| Compound | Case | Theory | Remark | Lowest-formation-energy charge state at the VBM of monoclinic HfO2 [e] | Stable charge with the Fermi level at the CBM of monoclinic HfO2 [e] |
|---|---|---|---|---|---|
| O interstitial near the m-HfO2(001)/a-SiO2 interface | 0.3 Å into the monoclinic HfO2 from interface 2, bonded to 2 Si at charge +2, bonded to 2 Si at charge -2 | HISS | one site in one model; shallow levels aren't counted; the defect moves or rebonds away from this site; its depth differs with its charge | 2 | -2 |